First-principles data

r2SCAN+rVV10 gives monoclinic MgSnBr4 (C2/m, No. 12) a total magnetic moment per atom of 0.00 μ_B/atom.
r2SCAN meta-GGA predicts that rhombohedral Nb5W2Re2Sn (R-3m, No. 166) has a bulk elastic modulus of 233 GPa.
HSE06 hybrid DFT predicts that monoclinic Ti2GeO6 (C2, No. 5) has a heat of formation of -2.65 eV atom⁻¹.
r2SCAN meta-GGA gives Na3Li3Al2P4 (Pmm2) a volumetric mass density of 2.08 g/cc, an energy relative to competing phases of 61 meV/atom and an E_coh of 3.13 eV atom⁻¹.